Calculated properties

Calculations on an O atom (bonded to 2 Ga and 1 Zn; 3.03 Å from the defect) at an O vacancy holding one H (charge -1; as H on metal; the missing O was bonded to 1 In, 1 Ga and 1 Zn; nearest metals In at 1.6 Å, Ga at 1.7 Å, Zn at 2.5 Å, Zn at 2.7 Å and Ga at 3.7 Å) in am-InGaZnO4 with LAK on r2SCAN geometries (remark: such values missed their lab check; a learned potential made the glass; metals trap two of the electrons, and in HSE06 such forms are almost never as stable as charge +1) yield a C_Q (e²qQ/h) of ¹⁷O of 4.37 MHz.